First-principles data

Q: What does r²SCAN give for CaNiSn (P4/nmm, tetragonal) (+1% strain applied along the [001] axis)?
A: The mean strain normal to the load axis is -0.215 %.

Task: estimate the r²SCAN result for Mg<sub>5</sub>S<sub>2</sub>SeTe<sub>2</sub> (Cm, monoclinic).
Answer: volume 27 A^3/atom